Computed values

AM05+U predicts that DyRbSe2 (R-3m, no. 166) (remark: doubtful: the run may have ended in a false, metastable or unconverged electronic or spin state) has a net magnetic moment μ of 1.24 μ_B/atom.